Computed values

CsReF8 (No. 129) | r²SCAN | average volume of cesium atoms by Bader partitioning: 34.7 Å3 | average volume of rhenium atoms by Bader partitioning: 7.5 Å3 | average volume of fluorine atoms by Bader partitioning: 14.4 Å3
Nb5Cr4Ru (No. 123) | r²SCAN | absorption cross section per particle volume (C_abs/V) for a small sphere immersed in water, 400 to 700 nm: 8.3 μm²/μm³ | absorption cross section per particle volume (C_abs/V) for a small sphere immersed in water, 700 to 1350 nm: 4.2 μm²/μm³
YRuRhB2 (I-4m2) | r²SCAN | optical reflectivity R at 450 nm: 41 % | optical reflectivity R at 550 nm: 42 % | optical reflectivity R at 633 nm: 42 % | optical reflectivity R at 650 nm: 42 %
HfVSb (I4/mmm) | r²SCAN | optical dielectric constant (real part, 633 nm): 5.0 | imaginary dielectric function ε2(633 nm): 19
CdAl4As4Se (No. 160) | r²SCAN | Cd 4d orbital occupancy per atom: 10 | normalized first moment of the occupied Cd 4d projected density of states about the VBM: -8.22 eV | Al 3p orbital occupancy per atom: 1.7 | As 4s orbital occupancy per atom: 1.4 | normalized first moment of the occupied As 4s projected density of states about the VBM: -10.63 eV | As 4p orbital occupancy per atom: 3.9
Ti3VW (No. 2) | r²SCAN | volume per atom: 16.2 Å3/atom
SrCaZrTiO6 (F-43m) | HSE | computed bandgap energy: 4.02 eV
Y12Pd5In (Immm) | r²SCAN | absorption cross section per particle volume (C_abs/V) for a small sphere immersed in water, 400 to 700 nm: 23 μm²/μm³ | absorption cross section per particle volume (C_abs/V) for a small sphere immersed in water, 700 to 1350 nm: 5.2 μm²/μm³